Calculated properties

When ScInGa2N4 in P2/m (+2% uniaxial strain along [001]) is calculated with DFT (r2SCAN), the energy relative to the unstrained cell is 3.794 meV/atom and the uniaxial stress, positive in tension is 5.625 GPa. We ran DFT-PBEsol on GaAl$_2$P$_3$ in P3m1 (+3% uniaxial strain along [0001]) and found that its energy relative to the unstrained cell is 8.330 meV/atom and its uniaxial stress, positive in tension is 4.438 GPa. We ran DFT (r2SCAN) on rock salt CdO (-2.25% biaxial strain in the (110) plane, other dimensions held) and found that its energy relative to the unstrained cell is 14.51 meV/atom and its mean in-plane stress, positive in tension is -8.379 GPa. We ran PET-OMat-S (machine-learned potential) on Y$_2$AlN$_3$ in Immm (+1.6% biaxial strain in the (010) plane) and found that its energy relative to the unstrained cell is 6.658 meV/atom and its mean in-plane stress, positive in tension is 4.924 GPa. We ran PET-MAD-S 1.6 (machine-learned potential) on CuPt$_4$ in I4/m (+1.6% biaxial strain in the (001) plane) and found that its energy relative to the unstrained cell is 3.839 meV/atom and its mean in-plane stress, positive in tension is 2.467 GPa. We ran MACE-MPA-0+D3(BJ) (machine-learned potential) on I$_2$Br in C2 (+3% uniaxial strain along [010]) and found that its energy relative to the unstrained cell is 0.352 meV/atom and its uniaxial stress, positive in tension is 0.075 GPa. We ran DFT (r2SCAN) on Sn$_2$GeSi in R3m (-1.5% biaxial strain in the (0001) plane) and found that its energy relative to the unstrained cell is 5.925 meV/atom and its mean in-plane stress, positive in tension is -2.243 GPa. We ran SevenNet-0 (machine-learned potential) on FeSi-type PtAl (+0.75% shear strain between [110] and [001]) and found that its energy relative to the unstrained cell is 0.089 meV/atom and its shear stress is 0.254 GPa. When CaCdAsH in P63mc (+1.5% uniaxial strain along [11-20], other dimensions held) is calculated with r²SCAN+D3(BJ), the energy relative to the unstrained cell is 1.431 meV/atom and the uniaxial stress, positive in tension is 1.524 GPa. When ZnTiO$_3$ in Cmc2$_1$ (+3% uniaxial strain along [010]) is calculated with DFT (r2SCAN), the energy relative to the unstrained cell is 4.612 meV/atom and the uniaxial stress, positive in tension is 4.528 GPa. We ran Stillinger-Weber (force field) on CdZn3Se4 in R3m (+2.4% biaxial strain in the (11-20) plane) and found that its energy relative to the unstrained cell is 9.620 meV/atom and its mean in-plane stress, positive in tension is 2.664 GPa. We ran PET-OMAD-S+D3(BJ) (machine-learned potential) on LiBa$_4$CuC$_2$O$_{10}$ in I$\bar{4}$2m (+1.5% uniaxial strain along [100], other dimensions held) and found that its energy relative to the unstrained cell is 1.429 meV/atom and its uniaxial stress, positive in tension is 2.204 GPa. When γ-Si$_3$N$_4$ in Fd$\bar{3}$m (+3% biaxial strain in the (111) plane, other dimensions held) is calculated with DFT (r2SCAN), the energy relative to the unstrained cell is 37.98 meV/atom and the mean in-plane stress, positive in tension is 22.97 GPa. We ran HSE12 on V2Ru3Zn in P4/mmm (-0.8% uniaxial strain along [001]) and found that its energy relative to the unstrained cell is 0.830 meV/atom and its uniaxial stress, positive in tension is -2.401 GPa. When Sc$_4$As$_3$S in Cmmm (-1% biaxial strain in the (001) plane) is calculated with PET-MAD-S 1.6 (machine-learned potential), the energy relative to the unstrained cell is 2.159 meV/atom and the mean in-plane stress, positive in tension is -1.801 GPa. We ran DFT-PBEsol on CdGaAsS in R3m (+2% biaxial strain in the (0001) plane, other dimensions held) and found that its energy relative to the unstrained cell is 6.882 meV/atom and its mean in-plane stress, positive in tension is 2.777 GPa. When Cu$_5$In in C2/m (+1.5% biaxial strain in the (001) plane) is calculated with PET-OMat-S (machine-learned potential), the energy relative to the unstrained cell is 3.424 meV/atom and the mean in-plane stress, positive in tension is 2.592 GPa. We ran PET-OMAD-S (machine-learned potential) on Ag2B2TeS2Se in C2 (+3.6% biaxial strain in the (001) plane, other dimensions held) and found that its energy relative to the unstrained cell is 21.53 meV/atom and its mean in-plane stress, positive in tension is 5.007 GPa. When GeSn6C in P3m1 (+1.2% biaxial strain in the (0001) plane) is calculated with GFN1-xTB (tight binding), the energy relative to the unstrained cell is 1.872 meV/atom and the mean in-plane stress, positive in tension is 0.991 GPa. When AlN in Fm$\bar{3}$m (+1% biaxial strain in the (001) plane) is calculated with vdW-DF3-opt1, the energy relative to the unstrained cell is 2.414 meV/atom and the mean in-plane stress, positive in tension is 4.621 GPa. We ran DFT-PBEsol on SnNb$_2$O$_6$ in C2/c (-1.5% biaxial strain in the (001) plane) and found that its energy relative to the unstrained cell is 3.961 meV/atom and its mean in-plane stress, positive in tension is -3.333 GPa. When InSbSSe2 in P3m1 (+1.5% shear strain between [11-20] and [1-100]) is calculated with PET-OMAD-S+D3(BJ) (machine-learned potential), the energy relative to the unstrained cell is 0.507 meV/atom and the shear stress is 0.451 GPa. We ran DFT-PBEsol on Au$_4$Si in I$\bar{4}$2m (-4.5% uniaxial strain along [110]) (remark: doubtful) and found that its energy relative to the unstrained cell is 6.309 meV/atom. When MnAl$_5$ in P$\bar{6}$2m (+1.5% biaxial strain in the (0001) plane) is calculated with SCAN (remark: doubtful), the energy relative to the unstrained cell is 5.766 meV/atom.